Simulation summary

- the aqueous cleavage of the Si-Ge bond of Si(SiH3)2(OH)-GeH3 (a cluster model of SiGe) by HF2⁻, 3 further explicit waters, etchant at 1 mol/L, associative path: PBE0-D3(BJ)/SMD//B3LYP-D4 (remark: this method missed its lab check; no saddle was found, so a constrained structure stands in for it; in ωB97M-V/SMD it lies below a neighboring minimum, so is no barrier from that side) Gibbs energy of the second transition state relative to the separated reactants (Si-Ge breaks, 25 °C) 47.6 kJ/mol
- aqueous Si-N bond scission in Si(NHSiH3)2F-NHSiH3 (a cluster representing silicon nitride) by HF in the presence of H3O⁺, 3 further explicit waters, etchant at 1 mol/L, its parts already together, associative path: ωB97M-V/SMD//B3LYP-D4 (remark: this method missed its lab check; in ωB97M-V/SMD it lies below a neighboring minimum, so is no barrier from that side) Gibbs energy of the second transition state relative to the separated reactants (H transfer, 25 °C) -16.0 kJ/mol